Sr3FeBi2O9 (P-3m1); PBEsol+DMFT; largest lasting moment of a d shell in the paramagnet: 4.432 μB; largest instantaneous moment of a d shell: 4.500 μB
YAuZn (Pnma, #62); PET-OMAD-S (machine-learned potential); shear modulus (Hill average): 24.37 GPa; Young's modulus (Hill average): 67.02 GPa; highest zone-centre vibration of the computed cell: 198.6 cm⁻¹; Poisson's ratio (Hill average): 0.375; longitudinal speed of sound in a polycrystal: 3.523 km/s; transverse speed of sound in a polycrystal: 1.575 km/s